DFT results

PBE gives MoW2Si6 (C222, orthorhombic) (uniaxial [001] strain of -1.5%) (remark: doubtful: it includes the strain energy of another functional's geometry) a strain-induced change in total energy of 5.831 meV per atom.